Computed values

Ge2Si (space group P-3m1), under biaxial strain of +0.75% in the (0001) plane
functional: PET-MAD-S 1.6 (machine-learned potential)
volume per atom: 22.1 Å3/atom

AsIn4P3 (space group Pm-3m), +2% [110] uniaxial strain
functional: GFN1-xTB (tight binding)
remark: without LO-TO splitting
highest optical phonon frequency at Γ: 277 cm⁻¹

Co3Ni2Pt (space group P4/mmm), in the unit cell of PtNi2Al3
functional: HSE06
remark: doubtful: the run may have ended in a false, metastable or unconverged electronic or spin state
net spin moment: 1.40 μB per atom

MgZrRu4 (space group F-43m)
functional: PET-OMat-S (machine-learned potential)
K0: 194 GPa